Simulation summary

Q: What does ωB97M-V/SMD//B3LYP-D4 give for Hf-O bond scission in Hf(OSiH₃)₂(OH)-OSiH₃ (Hf silicate cluster model) by H₂O₂ in water without O-O bond cleavage (3 extra explicit H2O, [etchant] = 1 M, incoming ligand coordinates to the metal first) (remark: this method missed its lab check; the metal has fewer neighbors than in many solids, so may react far more easily than its film; the metal may hold too few waters; ωB97M-V's barriers on metals are below measured ones; forms with a further bridge, which can be much lower, were left out)?
A: The gas-phase electronic part of the Gibbs energy barrier at 25 °C is 73.8 kJ/mol, the continuum solvation part of the Gibbs energy barrier at 25 °C is -9.1 kJ/mol, the zero-point part of the Gibbs energy barrier at 25 °C is -6.9 kJ/mol, the thermal enthalpy part of the Gibbs energy barrier at 25 °C is -0.2 kJ/mol and the entropic (-TΔS) part of the Gibbs energy barrier at 25 °C is -1.4 kJ/mol.

Task: estimate the ωB97M-V/SMD//B3LYP-D4 result for HF-induced splitting of Si(GeH₃)(OH)₂-GeH₃ (SiGe model cluster) at its Si–Ge bond under aqueous conditions (explicit solvation by 2 further H2O, 1 mol dm⁻³ etchant, by an associative mechanism) (remark: this method missed its lab check; ωB97M-V's barriers for Ge and SiGe are far above those from measured etch rates).
Answer: gas-phase electronic part of the Gibbs energy barrier at 25 °C 29.8 kJ/mol, continuum solvation part of the Gibbs energy barrier at 25 °C -26.3 kJ/mol, zero-point part of the Gibbs energy barrier at 25 °C 7.9 kJ/mol, thermal enthalpy part of the Gibbs energy barrier at 25 °C -3.1 kJ/mol and entropic (-TΔS) part of the Gibbs energy barrier at 25 °C 55.6 kJ/mol

Task: estimate the ωB97M-V/SMD//B3LYP-D4 result for the Si-Si bond of SiH₂-Si on an edge of an H-terminated ten-atom silicon cluster (a (100) surface model), oxidized by H₂O₂ in the presence of HCl in water (3 additional explicit water molecules, 1 M preassociated etchant, single-step oxidation) (remark: this method missed its lab check).
Answer: gas-phase electronic part of the Gibbs energy barrier at 25 °C 113.1 kJ/mol, continuum solvation part of the Gibbs energy barrier at 25 °C -36.8 kJ/mol, zero-point part of the Gibbs energy barrier at 25 °C -1.8 kJ/mol, thermal enthalpy part of the Gibbs energy barrier at 25 °C 0.5 kJ/mol and entropic (-TΔS) part of the Gibbs energy barrier at 25 °C 55.5 kJ/mol

Q: What does ωB97M-V/SMD//B3LYP-D4 give for the Hf-O bond-breaking reaction in aqueous etching of Hf silicate by the F⁻ ion (cluster model HfF₃-OSi(OH)₃) (3 extra explicit H2O, [etchant] = 1 M, incoming ligand coordinates to the metal first) (remark: this method missed its lab check; the metal has fewer neighbors than in many solids, so may react far more easily than its film; the metal may hold too few waters; ωB97M-V's barriers on metals are below measured ones; forms with a further bridge, which can be much lower, were left out)?
A: The gas-phase electronic part of the Gibbs energy barrier at 25 °C is 15.8 kJ/mol, the continuum solvation part of the Gibbs energy barrier at 25 °C is 43.0 kJ/mol, the zero-point part of the Gibbs energy barrier at 25 °C is -6.5 kJ/mol, the thermal enthalpy part of the Gibbs energy barrier at 25 °C is -0.3 kJ/mol and the entropic (-TΔS) part of the Gibbs energy barrier at 25 °C is 0.8 kJ/mol.

Task: estimate the ωB97M-V/SMD//B3LYP-D4 result for F⁻-induced Si–O bond scission in Si(CH₃)(OH)₂–OSiH₃ (low-k SiCOH cluster model) in aqueous solution (no added explicit waters, c(etchant) = 1 mol dm⁻³, via an associative pathway) (remark: this method missed its lab check; with so few waters the barrier may be far off).
Answer: gas-phase electronic part of the Gibbs energy barrier at 25 °C -9.9 kJ/mol, continuum solvation part of the Gibbs energy barrier at 25 °C 39.2 kJ/mol, zero-point part of the Gibbs energy barrier at 25 °C -0.1 kJ/mol, thermal enthalpy part of the Gibbs energy barrier at 25 °C -1.8 kJ/mol and entropic (-TΔS) part of the Gibbs energy barrier at 25 °C 6.5 kJ/mol

Q: What does ωB97M-V/SMD//B3LYP-D4 give for H₃PO₄-induced splitting of Zr(OH)F₂-OZr(OH)₃ (ZrO₂ model cluster) at its Zr–O bond under aqueous conditions (3 extra explicit H2O, [etchant] = 1 M, incoming ligand coordinates to the metal first) (remark: this method missed its lab check; the metal has fewer neighbors than in many solids, so may react far more easily than its film; the metal may hold too few waters; ωB97M-V's barriers on metals are below measured ones; forms with a further bridge, which can be much lower, were left out)?
A: The gas-phase electronic part of the Gibbs energy barrier at 25 °C is 97.7 kJ/mol, the continuum solvation part of the Gibbs energy barrier at 25 °C is -48.8 kJ/mol, the zero-point part of the Gibbs energy barrier at 25 °C is -3.7 kJ/mol, the thermal enthalpy part of the Gibbs energy barrier at 25 °C is -2.7 kJ/mol and the entropic (-TΔS) part of the Gibbs energy barrier at 25 °C is 6.3 kJ/mol.

Task: estimate the ωB97M-V/SMD//B3LYP-D4 result for the breaking of the In-O bond in a cluster model of In₂O₃, In(OH)₂(H₂O)-OIn(OH)₂(H₂O), on reaction with H₂PO₄⁻ in the aqueous phase (3 extra explicit H2O, [etchant] = 1 M, incoming ligand coordinates to the metal first) (remark: this method missed its lab check; the metal has fewer neighbors than in many solids, so may react far more easily than its film; the metal may hold too few waters; ωB97M-V's barriers on metals are below measured ones; forms with a further bridge, which can be much lower, were left out).
Answer: gas-phase electronic part of the Gibbs energy barrier at 25 °C -10.1 kJ/mol, continuum solvation part of the Gibbs energy barrier at 25 °C 46.9 kJ/mol and zero-point part of the Gibbs energy barrier at 25 °C 4.3 kJ/mol

Task: estimate the ωB97M-V/SMD//B3LYP-D4 result for the breaking of the Ga-N bond in a cluster model of GaN, Ga(OH)F(H₂O)-NHGa(OH)₂(H₂O), on reaction with HF₂⁻ in the aqueous phase (3 extra explicit H2O, [etchant] = 1 M, incoming ligand coordinates to the metal first) (remark: this method missed its lab check; the metal has fewer neighbors than in many solids, so may react far more easily than its film; the metal may hold too few waters; ωB97M-V's barriers on metals are below measured ones; forms with a further bridge, which can be much lower, were left out).
Answer: gas-phase electronic part of the Gibbs energy barrier at 25 °C 91.1 kJ/mol, continuum solvation part of the Gibbs energy barrier at 25 °C -15.2 kJ/mol, zero-point part of the Gibbs energy barrier at 25 °C -7.7 kJ/mol, thermal enthalpy part of the Gibbs energy barrier at 25 °C -0.1 kJ/mol and entropic (-TΔS) part of the Gibbs energy barrier at 25 °C -0.7 kJ/mol

Task: estimate the ωB97M-V/SMD//B3LYP-D4 result for the aqueous oxidation of the Si-H bond of Si(SiH₃)(OH)₂-H (a cluster model of silicon) by H₂O₂ with HCl (3 more explicit waters, c(etchant) = 1 mol/L, etchant preassembled, oxidation in multiple steps) (remark: this method missed its lab check).
Answer: gas-phase electronic part of the Gibbs energy barrier at 25 °C 47.2 kJ/mol, continuum solvation part of the Gibbs energy barrier at 25 °C 7.7 kJ/mol, zero-point part of the Gibbs energy barrier at 25 °C -1.5 kJ/mol, thermal enthalpy part of the Gibbs energy barrier at 25 °C -1.8 kJ/mol and entropic (-TΔS) part of the Gibbs energy barrier at 25 °C 56.0 kJ/mol

Q: What does ωB97M-V/SMD//B3LYP-D4 give for the aqueous-phase Si–N bond cleavage of Si(OSiH₃)₃–NHSiH₃ (silicon oxynitride cluster) by HF₂⁻ in the presence of NH₄⁺ (3 additional explicit water molecules, 1 M preassociated etchant, associative pathway) (remark: this method missed its lab check; ωB97M-V's Si-N barriers are far below those from measured etch rates)?
A: The gas-phase electronic part of the Gibbs energy barrier at 25 °C is -45.3 kJ/mol, the continuum solvation part of the Gibbs energy barrier at 25 °C is 15.0 kJ/mol, the zero-point part of the Gibbs energy barrier at 25 °C is 14.1 kJ/mol, the thermal enthalpy part of the Gibbs energy barrier at 25 °C is -7.9 kJ/mol and the entropic (-TΔS) part of the Gibbs energy barrier at 25 °C is 75.8 kJ/mol.

Q: What does ωB97M-V/SMD//B3LYP-D4 give for the aqueous cleavage of the Hf-O bond of Hf(OH)3-OY(OH)2(H2O) (a cluster model of doped or mixed HfO2) by water (hydrolysis in pure water, 3 additional explicit water molecules) (remark: this method missed its lab check; the metal has fewer neighbors than in many solids, so may react far more easily than its film; the metal may hold too few waters; ωB97M-V's barriers on metals are below measured ones; forms with a further bridge, which can be much lower, were left out)?
A: The gas-phase electronic part of the Gibbs energy barrier at 25 °C is 90.2 kJ/mol, the continuum solvation part of the Gibbs energy barrier at 25 °C is -43.5 kJ/mol, the zero-point part of the Gibbs energy barrier at 25 °C is -3.0 kJ/mol, the thermal enthalpy part of the Gibbs energy barrier at 25 °C is 1.8 kJ/mol and the entropic (-TΔS) part of the Gibbs energy barrier at 25 °C is -3.4 kJ/mol.

Q: What does ωB97M-V/SMD//B3LYP-D4 give for the aqueous cleavage of the Ge-Se bond of GeH2(OH)-SeGeH3 (a cluster model of GeSe) by water (3 further explicit waters, in pure water, direct path with no adduct) (remark: this method missed its lab check)?
A: The gas-phase electronic part of the Gibbs energy barrier at 25 °C is 55.0 kJ/mol, the continuum solvation part of the Gibbs energy barrier at 25 °C is -32.2 kJ/mol, the zero-point part of the Gibbs energy barrier at 25 °C is 5.2 kJ/mol, the thermal enthalpy part of the Gibbs energy barrier at 25 °C is -2.4 kJ/mol and the entropic (-TΔS) part of the Gibbs energy barrier at 25 °C is 48.6 kJ/mol.

Q: What does ωB97M-V/SMD//B3LYP-D4 give for reaction of In(OH)₂(H₂O)-OSn(OH)₃ with HF in water breaking the In-O bond (cluster model of an In, Ga, Zn or Sn oxide such as IGZO or ITO) (3 extra explicit H2O, [etchant] = 1 M, incoming ligand coordinates to the metal first) (remark: this method missed its lab check; the metal has fewer neighbors than in many solids, so may react far more easily than its film; the metal may hold too few waters; ωB97M-V's barriers on metals are below measured ones; forms with a further bridge, which can be much lower, were left out)?
A: The gas-phase electronic part of the Gibbs energy barrier at 25 °C is -16.5 kJ/mol, the continuum solvation part of the Gibbs energy barrier at 25 °C is 60.2 kJ/mol, the zero-point part of the Gibbs energy barrier at 25 °C is 0.2 kJ/mol, the thermal enthalpy part of the Gibbs energy barrier at 25 °C is -3.8 kJ/mol and the entropic (-TΔS) part of the Gibbs energy barrier at 25 °C is 7.2 kJ/mol.

Q: What does ωB97M-V/SMD//B3LYP-D4 give for Si–N bond rupture upon H₃PO₄ attack on the silicon nitride model compound Si(OH)₃-NHSi(NH₂)₃ in aqueous media (explicit solvation by 3 further H2O, 1 mol dm⁻³ etchant, by an associative mechanism) (remark: this method missed its lab check; ωB97M-V's Si-N barriers are far below those from measured etch rates)?
A: The gas-phase electronic part of the Gibbs energy barrier at 25 °C is 46.6 kJ/mol, the continuum solvation part of the Gibbs energy barrier at 25 °C is 10.4 kJ/mol, the zero-point part of the Gibbs energy barrier at 25 °C is -3.6 kJ/mol, the thermal enthalpy part of the Gibbs energy barrier at 25 °C is 0.4 kJ/mol and the entropic (-TΔS) part of the Gibbs energy barrier at 25 °C is -2.7 kJ/mol.

Q: What does ωB97M-V/SMD//B3LYP-D4 give for the aqueous cleavage of the Al-O bond of [Al(OH)3-OSi(OH)3]⁻ (a cluster model of a silicate of Al) by HF with H3O⁺ (pathway with the new ligand coordinating to the metal first, 3 additional explicit waters, preformed etchant complex at 1 mol/L) (remark: this method missed its lab check; the metal has fewer neighbors than in many solids, so may react far more easily than its film; the metal may hold too few waters; ωB97M-V's barriers on metals are below measured ones; forms with a further bridge, which can be much lower, were left out)?
A: The gas-phase electronic part of the Gibbs energy barrier at 25 °C is 92.1 kJ/mol, the continuum solvation part of the Gibbs energy barrier at 25 °C is -46.7 kJ/mol, the zero-point part of the Gibbs energy barrier at 25 °C is -4.3 kJ/mol, the thermal enthalpy part of the Gibbs energy barrier at 25 °C is -2.7 kJ/mol and the entropic (-TΔS) part of the Gibbs energy barrier at 25 °C is 3.6 kJ/mol.

Task: estimate the ωB97M-V/SMD//B3LYP-D4 result for aqueous H₃O⁺-assisted acid hydrolysis of the Si-H bond in the Si model cluster Si(SiH₃)₂(OH)-H (1 M etchant, +3 explicit H2O, direct reaction, no adduct formed) (remark: this method missed its lab check; probably too high, as the hydronium must stay beside the bond).
Answer: gas-phase electronic part of the Gibbs energy barrier at 25 °C 41.1 kJ/mol, continuum solvation part of the Gibbs energy barrier at 25 °C 23.2 kJ/mol, zero-point part of the Gibbs energy barrier at 25 °C -2.5 kJ/mol, thermal enthalpy part of the Gibbs energy barrier at 25 °C -1.6 kJ/mol and entropic (-TΔS) part of the Gibbs energy barrier at 25 °C 55.2 kJ/mol

Q: What does ωB97M-V/SMD//B3LYP-D4 give for aqueous-phase Ge–Si bond scission by HF + H₃O⁺ in the SiGe model cluster GeH(OH)₂-SiH₃ (3 additional explicit water molecules, 1 M preassociated etchant, associative pathway) (remark: this method missed its lab check; ωB97M-V's barriers for Ge and SiGe are far above those from measured etch rates)?
A: The gas-phase electronic part of the Gibbs energy barrier at 25 °C is 258.1 kJ/mol, the continuum solvation part of the Gibbs energy barrier at 25 °C is -72.4 kJ/mol, the zero-point part of the Gibbs energy barrier at 25 °C is -11.5 kJ/mol, the thermal enthalpy part of the Gibbs energy barrier at 25 °C is -4.6 kJ/mol and the entropic (-TΔS) part of the Gibbs energy barrier at 25 °C is 8.0 kJ/mol.

Q: What does ωB97M-V/SMD//B3LYP-D4 give for the aqueous cleavage of the Si-O bond of Si(NH2)(OH)2-OSiH3 (a cluster model of silicon oxynitride) by HF with H3PO4 (3 further explicit waters, etchant at 1 mol/L, its parts already together, associative path) (remark: this method missed its lab check; probably overstates the barrier, as another protonated group would leave first)?
A: The gas-phase electronic part of the Gibbs energy barrier at 25 °C is 82.6 kJ/mol, the continuum solvation part of the Gibbs energy barrier at 25 °C is -15.6 kJ/mol, the zero-point part of the Gibbs energy barrier at 25 °C is -6.2 kJ/mol, the thermal enthalpy part of the Gibbs energy barrier at 25 °C is -0.3 kJ/mol and the entropic (-TΔS) part of the Gibbs energy barrier at 25 °C is -1.2 kJ/mol.

Task: estimate the ωB97M-V/SMD//B3LYP-D4 result for the NH₃-promoted aqueous-phase hydrolysis of the Ge-Si linkage in the Ge(SiH₃)₂(OH)-SiH₃ cluster representing SiGe (explicit solvation by 3 further H2O, 1 mol dm⁻³ etchant, by an associative mechanism) (remark: this method missed its lab check; ωB97M-V's barriers for Ge and SiGe are far above those from measured etch rates).
Answer: gas-phase electronic part of the Gibbs energy barrier at 25 °C 94.6 kJ/mol, continuum solvation part of the Gibbs energy barrier at 25 °C -20.7 kJ/mol, zero-point part of the Gibbs energy barrier at 25 °C -4.4 kJ/mol, thermal enthalpy part of the Gibbs energy barrier at 25 °C -1.9 kJ/mol and entropic (-TΔS) part of the Gibbs energy barrier at 25 °C 58.5 kJ/mol

Q: What does ωB97M-V/SMD//B3LYP-D4 give for the breaking of the In-N bond in a cluster model of InN, In(NH₂)₂(NH₃)-NHIn(NH₂)₂(NH₃), on reaction with OH⁻ in the aqueous phase (3 extra explicit H2O, [etchant] = 1 M, hydrolysis pathway) (remark: this method missed its lab check; the metal has fewer neighbors than in many solids, so may react far more easily than its film; the metal may hold too few waters; ωB97M-V's barriers on metals are below measured ones; forms with a further bridge, which can be much lower, were left out)?
A: The gas-phase electronic part of the Gibbs energy barrier at 25 °C is 22.2 kJ/mol, the continuum solvation part of the Gibbs energy barrier at 25 °C is 16.6 kJ/mol, the zero-point part of the Gibbs energy barrier at 25 °C is 1.4 kJ/mol, the thermal enthalpy part of the Gibbs energy barrier at 25 °C is -3.7 kJ/mol and the entropic (-TΔS) part of the Gibbs energy barrier at 25 °C is 7.8 kJ/mol.

Q: What does ωB97M-V/SMD//B3LYP-D4 give for the breaking of the Si-N bond in a cluster model of SiCN, Si(CH₂SiH₃)(OH)₂-NHSiH₃, on reaction with H₂PO₄⁻ in the aqueous phase (explicit solvation by 3 further H2O, 1 mol dm⁻³ etchant, by an associative mechanism) (remark: this method missed its lab check; ωB97M-V's Si-N barriers are far below those from measured etch rates)?
A: The gas-phase electronic part of the Gibbs energy barrier at 25 °C is 34.8 kJ/mol, the continuum solvation part of the Gibbs energy barrier at 25 °C is -37.5 kJ/mol, the zero-point part of the Gibbs energy barrier at 25 °C is 11.1 kJ/mol, the thermal enthalpy part of the Gibbs energy barrier at 25 °C is -2.3 kJ/mol and the entropic (-TΔS) part of the Gibbs energy barrier at 25 °C is 57.3 kJ/mol.

Q: What does ωB97M-V/SMD//B3LYP-D4 give for Ga–P bond oxidation in Ga(OH)₂(H₂O)-PH₂ (GaP cluster model) by aqueous H₂O₂ (stepwise oxidation mechanism, +1 explicit H2O, 1 M etchant) (remark: this method missed its lab check; B3LYP-D4 and ωB97M-V disagree, so the saddle may be misplaced; probably too high, as this functional overestimates saddles with a long O-O bond; the metal has fewer neighbors than in many solids, so may react far more easily than its film; the metal may hold too few waters; ωB97M-V's barriers on metals are below measured ones)?
A: The gas-phase electronic part of the Gibbs energy barrier at 25 °C is -28.8 kJ/mol, the continuum solvation part of the Gibbs energy barrier at 25 °C is 78.7 kJ/mol, the zero-point part of the Gibbs energy barrier at 25 °C is -0.6 kJ/mol, the thermal enthalpy part of the Gibbs energy barrier at 25 °C is -3.7 kJ/mol and the entropic (-TΔS) part of the Gibbs energy barrier at 25 °C is 55.7 kJ/mol.

Q: What does ωB97M-V/SMD//B3LYP-D4 give for hydrolytic cleavage of the germanium–oxygen bond of the GeO₂ model compound Ge(OGeH₃)₂(OH)-OGeH₃ by H₃O⁺ in aqueous acid (explicit solvation by 3 further H2O, 1 mol dm⁻³ etchant, by an associative mechanism) (remark: this method missed its lab check; probably too high, as the hydronium must stay beside the bond)?
A: The gas-phase electronic part of the Gibbs energy barrier at 25 °C is -114.3 kJ/mol, the continuum solvation part of the Gibbs energy barrier at 25 °C is 82.1 kJ/mol, the zero-point part of the Gibbs energy barrier at 25 °C is 13.5 kJ/mol, the thermal enthalpy part of the Gibbs energy barrier at 25 °C is -7.0 kJ/mol and the entropic (-TΔS) part of the Gibbs energy barrier at 25 °C is 70.7 kJ/mol.

Q: What does ωB97M-V/SMD//B3LYP-D4 give for the H₃PO₄-promoted aqueous-phase hydrolysis of the Ge-Si linkage in the Ge(SiH₃)₂(OH)-SiH₃ cluster representing SiGe (1 M etchant, +3 explicit H2O, direct reaction, no adduct formed) (remark: this method missed its lab check; ωB97M-V's barriers for Ge and SiGe are far above those from measured etch rates)?
A: The gas-phase electronic part of the Gibbs energy barrier at 25 °C is 126.7 kJ/mol, the continuum solvation part of the Gibbs energy barrier at 25 °C is 6.4 kJ/mol, the zero-point part of the Gibbs energy barrier at 25 °C is -13.7 kJ/mol, the thermal enthalpy part of the Gibbs energy barrier at 25 °C is -0.9 kJ/mol and the entropic (-TΔS) part of the Gibbs energy barrier at 25 °C is 55.7 kJ/mol.